non-crystalline zirconium-silicon-oxygen (16.7 at.% Zr, 16.7 at.% Si and 66.7 at.% O), As_{Si}, mean over sites; hybrid DFT (HSE06) (remark: this method failed its lab check; a learned potential made the glass); effective correlation energy U (charge 0) -1.81 eV